{"formula": "Zn3NiO4", "sg": "Cmmm", "xc": "MACE-MPA-0 (machine-learned potential)", "remark": "not the ground state", "compression modulus [GPa]": 191}
{"formula": "ordered Hf0.5Ti0.5SSe", "sg": "P3m1, no. 156", "xc": "LDA", "calculated energy gap between occupied and unoccupied states [eV]": 0.000}
{"formula": "InGa5Se2S4", "sg": "Cm", "case": "sheet, 1 layer", "xc": "rVV10", "remark": "doubtful", "conduction band minimum below the vacuum level [eV]": 4.6}
{"formula": "yttrium silicide Y3Si2", "sg": "P4/mbm, no. 127", "xc": "HSE06", "formation energy from the elements [eV/atom]": -0.8}